DFT results

WC predicts that the AgCdGaTe3 (010) surface in No. 8 (thickness t = 4.4 Å) has an electron affinity χ of 3.14 eV.